{"formula": "Ag2MgF4", "sg": "Cmmm", "xc": "r2SCAN+SOC", "valence-band spin splitting [meV]": 0.00, "linear spin-splitting coefficient for holes [eV Å]": 0.00, "energy separation of the spin-split conduction bands [meV]": 0.00, "spin-splitting coefficient α for conduction electrons [eV Å]": 0.00}
{"formula": "Y3Ir8Cu", "sg": "R3m", "xc": "r2SCAN", "zz component of the Cu electric-field-gradient tensor in its principal axis system [×10²¹ V/m²]": -0.24, "Cu quadrupolar asymmetry parameter ηQ": 0.00, "Cu quadrupolar coupling constant CQ (absolute value) [MHz]": 1.25, "frequency of the uppermost Cu NQR line [MHz]": 0.627}